Simulation summary

| Compound | Space group | Theory | Remark | Energy relative to the body-centred cubic (bcc) structure [meV/atom] |
|---|---|---|---|---|
| hcp tantalum | - | SevenNet-0 (machine-learned potential) | - | 52.80 |
| Ba | Fm-3m | PET-OMAD-S (machine-learned potential) | - | -5.09 |
| fcc nickel | - | PBE | doubtful: it includes the strain energy of another functional's geometry | -101.9 |
| fcc indium | - | PBEsol | doubtful: it includes the strain energy of another functional's geometry | -14.33 |
| fcc zirconium | - | PET-MAD-S 1.6 (machine-learned potential) | - | -54.33 |
| face-centered cubic niobium | - | EAM (force field) | - | 187.0 |
| fcc sodium | - | AM05 | doubtful: it includes the strain energy of another functional's geometry | 2.43 |